formula & case & method & remark & result \\
\hline
IrH(CO)4 + N2H4 → Ir(NH2NH)(CO)4 + H2 (gas-phase protonolysis) & - & PW6B95-D3(BJ)//ωB97X-D3(BJ) & the same calculation in ωB97M-V missed its lab check on transition metals' reaction enthalpies; a species has a lower, rearranged form & reaction enthalpy at 298 K 100.6 kJ/mol \\
gas-phase formation of MoH(O)F3 and SiH3SiH2F from MoOF4 and Si2H6 via ligand exchange & - & ωB97M-V//ωB97X-D3(BJ) & not checked against measurements & reaction enthalpy at 298 K -9.4 kJ/mol; Gibbs energy of reaction at 100 °C and 1 bar -21.2 kJ/mol; Gibbs energy of reaction at 200 °C and 1 bar -24.3 kJ/mol; Gibbs energy of reaction at 300 °C and 1 bar -27.2 kJ/mol; Gibbs energy of reaction at 400 °C and 1 bar -30.2 kJ/mol \\
gas-phase formation of Hf(C2H5)Cl3 and Zn(C2H5)Cl from HfCl4 and Zn(C2H5)2 via ligand exchange & - & ωB97M-V//ωB97X-D3(BJ) & not checked against measurements & reaction enthalpy at 298 K 19.1 kJ/mol; Gibbs energy of reaction at 100 °C and 1 bar 12.7 kJ/mol; Gibbs energy of reaction at 200 °C and 1 bar 11.1 kJ/mol; Gibbs energy of reaction at 300 °C and 1 bar 9.4 kJ/mol; Gibbs energy of reaction at 400 °C and 1 bar 7.8 kJ/mol \\
the gas-phase reaction MoCl6 + H2O → MoCl5(OH) + HCl & - & r2SCAN-D4//PBE0-D3(BJ) & not checked against measurements & reaction enthalpy at 298 K -2.3 kJ/mol \\
gas-phase reaction Ti(vinyl)(OMe)3 → TiH(OMe)3 + C2H2 & - & CCSD(T)//PBE0-D3(BJ) & not checked against measurements & reaction enthalpy at 298 K 173.3 kJ/mol \\
gas-phase formation of MoO2(C2H5)Br and Al(C2H5)2Br from MoO2Br2 and Al(C2H5)3 via ligand exchange & - & PW6B95-D3(BJ)//ωB97X-D3(BJ) & not checked against measurements & reaction enthalpy at 298 K -59.8 kJ/mol \\
gas-phase reaction Hf(CH3)2Cp2 + Si(OH)2(OSiH3)2 → Hf(OSi(OH)(OSiH3)2)(CH3)Cp2 + CH4 & second reactant: a molecular model of a geminal silanol; surface modeled: silica & ωB97M-V//ωB97X-D3(BJ) & not checked against measurements & reaction enthalpy at 298 K -206.6 kJ/mol; Gibbs energy of reaction at 100 °C and 1 bar -178.4 kJ/mol; Gibbs energy of reaction at 200 °C and 1 bar -169.9 kJ/mol; Gibbs energy of reaction at 300 °C and 1 bar -161.1 kJ/mol; Gibbs energy of reaction at 400 °C and 1 bar -152.0 kJ/mol \\
gas-phase reaction TeEt2 → TeHEt + C2H4 & - & r2SCAN-D4//PBE0-D3(BJ) & not checked against measurements & reaction enthalpy at 298 K 102.9 kJ/mol \\
MoCl4 + SiH3Cl abstraction channel of the gas-phase MoCl5 + SiH3 reaction & - & PW6B95-D3(BJ)//ωB97X-D3(BJ) & the same calculation in ωB97M-V missed its lab check on transition metals' reaction enthalpies & reaction enthalpy at 298 K -274.6 kJ/mol \\
gas-phase oxygen transfer Ir(EtCp) + N2O → IrO(EtCp) + N2 & - & CCSD(T)//ωB97X-D3(BJ) & the same calculation in ωB97M-V missed its lab check on transition metals' reaction enthalpies; strong spin-orbit coupling is left out & reaction enthalpy at 298 K -535.3 kJ/mol \\
the gas-phase reaction Al(CH3CH(CH2)CH3)2(N(CH3)2) → Al(CH3CH(CH2)CH2)(CH3CH(CH2)CH3) + HN(CH3)2 & - & r2SCAN+rVV10//PBE0-D3(BJ) & not checked against measurements & reaction enthalpy at 298 K 193.2 kJ/mol \\
gas-phase reaction CH3CH(CH3)NCCH2 → CH3CHCH3 + CH2CN & - & ωB97M(2)//PBE0-D3(BJ) & not checked against measurements & reaction enthalpy at 298 K 230.4 kJ/mol \\
gas-phase reaction SiH3I → SiH2 + HI & - & rev-vdW-DF2//PBE0-D3(BJ) & not checked against measurements & reaction enthalpy at 298 K 293.0 kJ/mol \\
gas-phase protolysis Ni(CH2CHCH2)Cp + CH3OH → Ni(CH3O)Cp + CH3CHCH2 & - & PBE0-D3(BJ)//ωB97X-D3(BJ) & the same calculation in ωB97M-V missed its lab check on transition metals' reaction enthalpies & reaction enthalpy at 298 K 14.1 kJ/mol \\
gas-phase reaction Si(OCH3)3(CH2CH2CH3) + Si(OH)3(Si(OH)3) → Si(OCH3)2(Si(OH)3)(CH2CH2CH3) + Si(OH)3(OCH3) & second reactant: a molecular model of an oxygen vacancy, which is an Si-Si bond; surface modeled: silica & PW6B95-D3(BJ)//ωB97X-D3(BJ) & not checked against measurements & reaction enthalpy at 298 K -1.6 kJ/mol \\
gas-phase ligand exchange MoO2Br2 + Al(N(CH3)2)3 → MoO2(N(CH3)2)Br + Al(N(CH3)2)2Br & - & PW6B95-D3(BJ)//ωB97X-D3(BJ) & not checked against measurements & reaction enthalpy at 298 K -66.0 kJ/mol \\
gas-phase reaction SiI3OC(CH3)(CHC(CH3)(O)) → CH3C(O)CHCCH2 + SiI3OH & - & PBE0-D3(BJ) & not checked against measurements & reaction enthalpy at 298 K 149.0 kJ/mol; reaction entropy at 298 K and 1 bar 211 J/(mol K) \\
the gas-phase reaction Al(C2H5)2(EtCp) → Al(C2H5)2(CH3) + cyclo[C(CH2)CHCHCHCH] & - & CCSD(T)//PBE0-D3(BJ) & not checked against measurements & reaction enthalpy at 298 K 148.4 kJ/mol \\
gas-phase reaction MoO2Cl2 + HF → MoO2FCl + HCl & - & CCSD(T)//PBE0-D3(BJ) & not checked against measurements & reaction enthalpy at 298 K 9.7 kJ/mol \\
gas-phase protolysis Ir(EtCp)(cod) + HCOOH → Ir(HCOO)(cod) + EtCpH & EtCpH: 1-ethylcyclopentadiene, cod: 1,5-cyclooctadiene & PBE0-D3(BJ)//ωB97X-D3(BJ) & the same calculation in ωB97M-V missed its lab check on transition metals' reaction enthalpies & reaction enthalpy at 298 K 97.6 kJ/mol \\
gas-phase reaction SiH3(NHiPr) → SiH2 + iPrNH2 & - & r2SCAN-D4//PBE0-D3(BJ) & not checked against measurements & reaction enthalpy at 298 K 289.9 kJ/mol \\
gas-phase formation of AlH(CH3)2 and BH2Cl from Al(CH3)2Cl and BH3 via ligand exchange & - & r2SCAN-D4//ωB97X-D3(BJ) & not checked against measurements & reaction enthalpy at 298 K 73.1 kJ/mol \\
gas-phase reaction RhCl(CO)2 + SiH4 → RhH(CO)2 + SiH3Cl & - & CCSD(T)//PBE0-D3(BJ) & not checked against measurements & reaction enthalpy at 298 K 2.8 kJ/mol \\
gas-phase formation of TiH(CH3)Cl2 and AlH2Cl from Ti(CH3)Cl3 and AlH3 via ligand exchange & - & ωB97M-V//ωB97X-D3(BJ) & not checked against measurements & reaction enthalpy at 298 K 19.7 kJ/mol; Gibbs energy of reaction at 100 °C and 1 bar 8.1 kJ/mol; Gibbs energy of reaction at 200 °C and 1 bar 5.0 kJ/mol; Gibbs energy of reaction at 300 °C and 1 bar 1.9 kJ/mol; Gibbs energy of reaction at 400 °C and 1 bar -1.2 kJ/mol \\